DFT results

Crystal & Symmetry & Theory & E$_{AFM}$ − E$_{FM}$ (RPA) [meV per magnetic atom] \\
\hline
Mg4VO5 & C2/m & the RPA on the spins' coupling (on r2SCAN+U's orbitals) & -134 \\